First-principles data

With CCSD(T)//ωB97X-D3(BJ), we obtain for the gas-phase ion-pair formation e⁻ + Hdmae → (CH3)2NCHCH2OH⁺ + H⁻ + e⁻ (parent molecule: 2-dimethylaminoethanol) (remark: not checked against measurements) a thermochemical onset at 0 K of 8.51 eV.

Calculations on the gas-phase dissociative electron attachment e⁻ + TeF3 → TeF2⁻ + F with CCSD(T)//ωB97X-D3(BJ) (remark: not checked against measurements) yield a thermochemical onset at 0 K of 1.06 eV.

Calculations on dissociative electron ionisation of an isolated CFCl molecule into CCl⁺, atomic fluorine and 2 outgoing electrons with r2SCAN-D4//ωB97X-D3(BJ) yield a thermochemical onset at 0 K of 14.03 eV.

With r2SCAN-D4//ωB97X-D3(BJ), we obtain for dissociative electron attachment to gas-phase Si2Cl6 yielding Cl⁻ and Si(SiCl3)Cl2 (remark: not checked against measurements) a thermochemical onset at 0 K of 0.91 eV.

With CCSD(T)//ωB97X-D3(BJ), we obtain for the gas-phase ionizing electron–IrS3 collision yielding S + IrS2⁺ + 2e with the ion in a rearranged structure (remark: not checked against measurements; a large triples correction; a ground state's spin is unsure) a thermochemical onset at 0 K of 12.75 eV.

With r2SCAN-D4//ωB97X-D3(BJ), we obtain for the polar dissociation of an isolated COCl2 molecule to ClCO⁺ and Cl⁻ by electron impact (remark: not checked against measurements) a thermochemical onset at 0 K of 8.16 eV.

Calculations on the gas-phase dissociative ionization e⁻ + CF3CH2I → CF3CHI⁺ + H + 2 e⁻ (parent molecule: 1,1,1-trifluoro-2-iodoethane) with CCSD(T)//ωB97X-D3(BJ) yield a thermochemical onset at 0 K of 13.04 eV.

Calculations on the polar dissociation of an isolated CoO(OH) molecule to Co(OH)⁺ and O⁻ by electron impact with B2GP-PLYP-D3(BJ)//ωB97X-D3(BJ) (remark: not checked against measurements) yield a thermochemical onset at 0 K of 11.22 eV.

Calculations on the gas-phase electron-impact dissociative ionization e + MoO(OH) → MoO⁺ + OH + 2e with B2GP-PLYP-D3(BJ)//ωB97X-D3(BJ) (remark: not checked against measurements; a ground state's spin is unsure) yield a thermochemical onset at 0 K of 12.42 eV.

With ωB97M-V//ωB97X-D3(BJ), we obtain for the gas-phase dissociative electron attachment e⁻ + SiH3CH2SiH2Me → SiH2Me + CH2SiH3⁻ (parent molecule: 1,3-disilabutane) (remark: not checked against measurements) a thermochemical onset at 0 K of 2.83 eV.

With r2SCAN-D4//ωB97X-D3(BJ), we obtain for the gas-phase ion-pair formation e⁻ + In(MeCp)Me → In(MeCp)⁺ + CH3⁻ + e⁻ (remark: not checked against measurements; a structure keeps a stray imaginary mode) a thermochemical onset at 0 K of 7.82 eV.

With CCSD(T)//ωB97X-D3(BJ), we obtain for the gas-phase dissociative ionization e⁻ + GeH2(NMe3) → GeH2⁺ (as loosely held pieces) + NMe3 + 2 e⁻ (remark: not checked against measurements) a thermochemical onset at 0 K of 10.13 eV.

With ωB97M-V//ωB97X-D3(BJ), we obtain for the gas-phase dissociative electron attachment e⁻ + ZrOI → ZrO⁻ + I (remark: not checked against measurements) a thermochemical onset at 0 K of 2.18 eV.

With CCSD(T)//ωB97X-D3(BJ), we obtain for dissociative electron capture by gaseous NFBr2 to form atomic bromine and NFBr⁻ (a loose cluster of fragments) (remark: not checked against measurements) a thermochemical onset at 0 K of -0.78 eV.

With B2GP-PLYP-D3(BJ)//ωB97X-D3(BJ), we obtain for the gas-phase dissociative electron attachment e⁻ + TaCl4(NEt2) → TaCl3(NEt2) + Cl⁻ (remark: not checked against measurements) a thermochemical onset at 0 K of 0.39 eV.

Calculations on the gas-phase dissociative ionization e⁻ + IrBr → Ir⁺ + Br + 2 e⁻ with B2GP-PLYP-D3(BJ)//ωB97X-D3(BJ) (remark: not checked against measurements; includes a large, rough spin-orbit shift; a ground state's spin is unsure) yield a thermochemical onset at 0 K of 11.83 eV.